Computed values

compound & functional & remark & adatom hop rate per path along the easy diffusion direction at 25 °C [s⁻¹] & adatom hop rate per path along the easy diffusion direction at 100 °C [s⁻¹] & adatom hop rate per path along the easy diffusion direction at 250 °C [s⁻¹] & adatom hop rate per path along the easy diffusion direction at 400 °C [s⁻¹] \\
\hline
a single Pd adatom on Ag(100) & transition-state theory on RPBE with r2SCAN+rVV10's prefactor & the same calculation in r2SCAN+rVV10 missed its lab check on barriers & 4.6 & 1100 & 560000 & 1.8e+07 \\